Calculations on tetragonal PtSi in I4/mcm with r²SCAN yield a density of states N(E) averaged over approximately EF ± 0.2 eV of 0.168 states/eV per atom.
Calculations on a (112̄0) slab of rhombohedral Hf₂CSn in R3m (9.9 Å film) with HSEsol yield a density of states N(E) averaged over approximately EF ± 0.2 eV of 0.425 states/eV per atom.
With r²SCAN, we obtain for a (101̄1) slab of rhombohedral In₃Au₃Sb in R3̄ (13.2 Å film) a density of states N(E) averaged over approximately EF ± 0.2 eV of 0.350 states/eV per atom.
With PBEsol, we obtain for a (100) slab of tetragonal Ta₄N₅ in I4/m (3.4 Å film) a density of states N(E) averaged over approximately EF ± 0.2 eV of 0.312 states/eV per atom.
With HSE06, we obtain for a (100) slab of monoclinic PtLaGe₃ in P2/m (8.5 Å film) a density of states N(E) averaged over approximately EF ± 0.2 eV of 0.358 states/eV per atom.
With LDA, we obtain for a (112̄0) slab of hexagonal CuAgSr in P6̄m2 (11.2 Å film) a density of states N(E) averaged over approximately EF ± 0.2 eV of 0.392 states/eV per atom.
Calculations on a (001) slab of tetragonal TiCeGe in I4/mmm (7.9 Å film) with PBEsol yield a density of states N(E) averaged over approximately EF ± 0.2 eV of 3.547 states/eV per atom, a spin polarisation near the Fermi level of 50.04 % and a max. atomic spin moment ms of 0.700 Bohr magnetons.
Calculations on a (001) slab of tetragonal ZnRhMg in I4/mmm (20.4 Å film) with r²SCAN (remark: doubtful) yield a density of states N(E) averaged over approximately EF ± 0.2 eV of 0.416 states/eV per atom.